Computed values

Formula & System & Theory & Remark & Energy of the heaped or upright form relative to the flat-lying form [eV] \\
\hline
a 4-atom Au cluster on monolayer MoTe2 & unreacted with the surface & r2SCAN+rVV10 & this method missed its lab check; the flat form isn't level & -0.27 \\
Mg_2/β-Si$_{3}$N$_{4}$(10-10) with surface NH$_{2}$ and NH densities of 4.5 and 4.5 nm⁻², respectively & adsorption only, no surface reaction & HSE06+D3(BJ)//r2SCAN+rVV10 & the same calculation in r2SCAN+rVV10 missed its lab check & -0.15 \\
a 2-atom Nb cluster on TiN(111), with a full layer of NH in the places of the next N & unreacted with the surface & r2SCAN+rVV10 & this method missed its lab check; rests on an intact structure that is metastable against reacting with the surface; an idealized termination & 2.43 \\
Bi_3 on W(110)-(2×1)-O (0.5 ML, threefold hollow sites) & adsorption only, no surface reaction & RPBE & the same calculation in r2SCAN+rVV10 missed its lab check & 1.19 \\
adsorbed Re5 cluster on otherwise adsorbate-free wurtzite ZnO(10-10) & adsorption only, no surface reaction & rev-vdW-DF2 & the same calculation in r2SCAN+rVV10 missed its lab check; rests on an intact structure that is metastable against reacting with the surface; the flat form isn't level & -1.51 \\
Ni_6 adsorbed on TMS-functionalized α-cristobalite SiO$_{2}$(101) (2.4 O-TMS and 2.4 OH groups per nm²) & adsorption only, no surface reaction & r2SCAN+rVV10 & this method missed its lab check; may include a change of the surface itself; an atom lies within the surface; rests on an intact structure that is metastable against reacting with the surface; the flat form may be barely stable, or a saddle; the flat form isn't level & -1.20 \\
a 6-atom Mg cluster on bare MgO(100) & unreacted with the surface & rev-vdW-DF2 & the same calculation in r2SCAN+rVV10 missed its lab check; a larger cell may hold a lower, longer shape & 0.15 \\
aluminum cluster (n = 4) on a bare TiC(100) substrate & adsorption only, no surface reaction & PBEsol & the same calculation in r2SCAN+rVV10 missed its lab check & 1.60 \\
a 4-atom Co cluster on bare AlN(10-10) & unreacted with the surface & r2SCAN+rVV10 & this method missed its lab check & 0.46 \\
a 6-atom Sn cluster on monolayer WS2 & unreacted with the surface & r2SCAN+rVV10 & this method missed its lab check; the flat form isn't level & -1.09 \\
4-atom Al cluster on θ-TaN(0001) with a full layer of NH in the sites of the next N & adsorption only, no surface reaction & PBEsol & the same calculation in r2SCAN+rVV10 missed its lab check; rests on an intact structure that is metastable against reacting with the surface; an idealized termination & -0.70 \\
Re_5 on clean W-terminated WC(0001) & adsorption only, no surface reaction & r2SCAN+rVV10 & this method missed its lab check & 1.13 \\
Mg_5 on OH-covered monoclinic HfO$_{2}$(-111) (terminal OH: 2.3 nm⁻², bridging OH: 2.3 nm⁻²) & adsorption only, no surface reaction & PBEsol & the same calculation in r2SCAN+rVV10 missed its lab check & 0.00 \\
Mg_4 on bare Si(100)-p(2×2) featuring buckled surface dimers, no passivation & adsorption only, no surface reaction & rev-vdW-DF2 & the same calculation in r2SCAN+rVV10 missed its lab check; may include a change of the surface itself; an atom lies within the surface & 1.59 \\
adsorbed Re 3-mer on clean rutile-type TiO$_{2}$(110) & adsorption only, no surface reaction & rev-vdW-DF2 & the same calculation in r2SCAN+rVV10 missed its lab check; depends on the slab's thickness; the flat form isn't level & -0.47 \\
a 5-atom Zn cluster on bare InP(110) & unreacted with the surface & PBEsol & the same calculation in r2SCAN+rVV10 missed its lab check; the flat form isn't level & 0.40 \\
Sn_3 on 2D hexagonal BN (monolayer) & adsorption only, no surface reaction & PBEsol & the same calculation in r2SCAN+rVV10 missed its lab check & 0.03 \\
a 3-atom Zn cluster on bare Ge(100), with buckled dimers (p(2×2)) & unreacted with the surface & r2SCAN+rVV10 & this method missed its lab check; may include a change of the surface itself & 0.79 \\
a 4-atom Ru cluster on fluorinated α-Al2O3(0001), with 15.3 bridging F per nm² & unreacted with the surface & r2SCAN+rVV10 & this method missed its lab check; its magnetic state differs between methods & -0.15 \\
a 4-atom Zn cluster on Cu(111) & unreacted with the surface & RPBE & the same calculation in r2SCAN+rVV10 missed its lab check; a larger cell may hold a lower, longer shape & 0.12 \\
Mg6 cluster on Ta(110) & adsorption only, no surface reaction & RPBE & the same calculation in r2SCAN+rVV10 missed its lab check; a larger cell may hold a lower, longer shape & 0.76 \\
Zn5 on S-deficient monolayer MoS$_{2}$ (freestanding, one S vacancy per 16 top S sites) & adsorption only, no surface reaction & r2SCAN+rVV10 & this method missed its lab check; the flat form isn't level & -0.61 \\
supported Ni_4 cluster on 1L PtSe$_{2}$ (1T polytype) & adsorption only, no surface reaction & PBEsol & the same calculation in r2SCAN+rVV10 missed its lab check; rests on an intact structure that is metastable against reacting with the surface & 0.24 \\
a 6-atom Al cluster on monolayer 1T-HfS2 & unreacted with the surface & HSE06+D3(BJ)//r2SCAN+rVV10 & the same calculation in r2SCAN+rVV10 missed its lab check; a larger cell may hold a lower, longer shape; the program warned about an electronic state & 0.20 \\